- Zr2SrBaO6 (#225): PBEsol lowest ω_opt(Γ) (< 0 if imaginary) -148.3 cm-1, ⟨ε_∞⟩ 4.784, directionally averaged long-wavelength refractive index 2.187, Δn (n_e − n_o) 0.000
- K2AuF5 (Cmcm): r²SCAN+D4+SOC (remark: doubtful) m_h* (harmonic average over directions) 2.822 m_0
- rock-salt YN (Fm-3m): r2SCAN (remark: doubtful: it includes the strain energy of another functional's geometry) heat of formation -1.98 eV per atom [measured: formation enthalpy = -71.5 kcal/mol (fcc, 298 K)]
- W3Nb (#65), (001) biaxial strain, ε = +3%: MACE-MPA-0 (machine-learned potential) volume per atom 17.0 Å³ per atom
- Sr2HfZrO6 (P4/mbm): PBEsol volume per atom 13.6 Å³ per atom
- L12 AuFe3: EAM (force field) G_H 40.82 GPa, Hill-averaged Young's modulus 111.0 GPa, C11 156.1 GPa, C12 118.5 GPa, C44 68.07 GPa, ν_H 0.359
- Ga4CdZnO8 (#216), pressurized to 5 GPa: PBEsol a-axis length 8.429 Å, theoretical density 6.486 g cm⁻³, mean nearest-neighbour (NN) spacing 1.986 Å, minimum first-shell distance around Zn 1.994 Å, longest Zn–neighbour distance in the first coordination sphere 1.994 Å, ΔV/V -2.606 %
- GaAlCu2S4 (#82): PET-MAD-S 1.6 (machine-learned potential) volume per atom 18.5 Å³ per atom